1. gas-phase reaction ZrCp2Cl2 + H2O → ZrCpCl2(OH) + CpH: ωB97M-V//PBE0-D3(BJ) (remark: not checked against measurements) reaction enthalpy change, ΔH_rxn (298 K) 28.4 kJ/mol, ΔrG (298 K, 1 bar) 13 kJ/mol, ΔrG (500 K, 1 bar) 2 kJ/mol, ΔrG (700 K, 1 bar) -9 kJ/mol
2. the gas-phase reaction Hf(CH3)2Cp2 + Si(OH)(OSiH3)3 → Hf(OSi(OSiH3)3)(CH3)2Cp + CpH, second reactant: a molecular model of a lone silanol; surface modeled: silica: PW6B95-D3(BJ)//ωB97X-D3(BJ) (remark: not checked against measurements) enthalpy change from reactants to products at 298 K -11.2 kJ/mol